Calculated properties

CaPtGa₂(010) slab (Cmcm)
functional: r2SCAN
surface energy: 0.90 J/m²